Simulation summary

Crystal & Case & Theory & Remark & Infrared intensity I$_{⊥}$ (per cell, field perpendicular to the surface plane) [km/mol] \\
\hline
α-cristobalite SiO$_{2}$(101) with a single-silanol density of 4.9 nm⁻² & band of the bend of OH bonded to Si (mixed with the Si-O stretch of OH bonded to Si; motion of the slab's own bonds; 2 modes per cell) at the reacting site before the step O-H* + MoCl5 → O-MoCl4* + HCl, simulation cell of 1.6 nm² & rev-vdW-DF2 & not checked against measurements & 21 \\